DFT results

* CaN2W (P6_3/mmc), (10-11) slab: DFT (r2SCAN) γ_surf 2.29 J/m²
* BCuS2 (P2_1/c), (104) slab: r²SCAN+rVV10 (remark: perhaps lowered by a distortion) γ_surf 0.24 J/m²
* Gd3O6Y (R-3), (0001) slab: DFT (r2SCAN) γ_surf 1.28 J/m²
* Ca3O8V2 (R-3m), (01-15) slab: r²SCAN+rVV10 γ_surf 0.91 J/m²
* TiW4C5 (P63/mmc), (20-23) surface: DFT (r2SCAN) γ_surf 3.62 J/m²
* AsNa3 (Fm-3m), (311) slab: r²SCAN+rVV10 γ_surf 0.56 J/m²
* BH3N3Nd (P6_3/m), (10-11) slab: DFT (r2SCAN) (remark: perhaps lowered by a distortion) γ_surf 0.75 J/m²
* Bi2Se3 (P6_3mc), (0001) slab: r²SCAN+rVV10 γ_surf 0.15 J/m²